DFT results

Hf4InGaC2 [C2/m] | r²SCAN | density of states within about 0.4 eV of the Fermi energy: 0.268 states/eV per atom | enthalpy of mixing ΔH_mix from the P63/mmc end members Hf2GaC and Hf2InC: 12.70 meV per atom
Au1 I3 Na1 [C2/m, no. 12] | HSE06 | V/N: 39.5 Å³/atom